Simulation summary

Within DFT-r2SCAN, Zr4N4TeSe in C2/m is found to have an average distance between Se and its 12 nearest neighbours of 3.153 angstrom and an average distance between Te and its 12 nearest neighbours of 3.167 angstrom.